Computed values

CHGNet 0.3.0 (machine-learned potential) gives K2AgMnF6 [Fm-3m] a volume of 16.5 Å³/atom.
DFT-PBEsol predicts that Sc2InGaS6 [P-6m2] has a formation energy of -1.11 eV/atom.
DFT-r2SCAN predicts that antiperovskite Cr3GaN [Pm-3m] (ε_biax = -1.2% in the (001) plane) has a density of states within about 0.2 eV of the Fermi level of 0.902 states/eV per atom, an energy relative to the unstrained cell of 5.883 meV/atom and a mean in-plane stress, positive in tension of -7.381 GPa.
DFT-PBEsol gives Ga2AlN3 [P3m1] a hole mass (harmonic mean over directions) of 0.611 m_e.
PBE0@PBE gives In3AlB2N6 [Cm] (pressure: 2.5 GPa) a calculated band gap of 2.44 eV.
PET-OMat-S (machine-learned potential) gives ε-GaTe [P-6m2] (remark: doubtful: it includes the strain energy of another functional's geometry) an energy relative to the P63/mmc structure of 0.32 meV/atom.
DFT-PBEsol gives Sc2O3 [R-3c] (uniaxial strain ε = +2% along [0001]) a lattice constant a of 5.296 Å, a lattice constant c of 14.44 Å, a density of 3.917 g/cm³, a mean distance to the nearest neighbour of 2.062 Å, a shortest distance from Sc to its first shell of neighbours of 2.062 Å and a longest distance from Sc to its first shell of neighbours of 2.197 Å. Experiment gives unstrained Sc2O3 (Ia-3) a density of 3.864 g/cm³ (powder, given as specific gravity).
DFT-PBEsol gives Li12TeMoN8 [P-4m2] (remark: doubtful) a mean electron effective mass of 0.80 m_e.
DFT-r2SCAN gives InAl2As3 [P3m1] a lattice constant a of 4.112 Å, a lattice constant c of 10.10 Å, a density of 4.421 g/cm³, a mean distance to the nearest neighbour of 2.481 Å, a shortest distance from In to its first shell of neighbours of 2.579 Å and a longest distance from In to its first shell of neighbours of 2.639 Å.
DFT-PBE predicts that SnZnTe2 [R-3m] has a formation energy of -0.21 eV/atom.
DFT-PBEsol gives LaCoAl2 [Cmmm] a density of states within about 0.2 eV of the Fermi level of 0.968 states/eV per atom.
MS2 gives YAgOSe [R3m] a calculated band gap of 0.31 eV.
SevenNet-0 (machine-learned potential) predicts that Pd6Si2Ge [P-6] has a volume of 14.9 Å³/atom.
DFT-PBEsol gives Au3In4Sn2 [P-3m1] a lattice constant a of 4.633 Å, a lattice constant c of 11.51 Å, a density of 9.996 g/cm³ and a mean distance to the nearest neighbour of 2.838 Å.
DFT-PBE gives SrPbTe2 [R-3m] a volume of 37.0 Å³/atom.
PBE+D3(BJ) predicts that CuAlI3Br [Cm] has a mean distance from the Al site to its 6 nearest neighbours of 2.707 Å.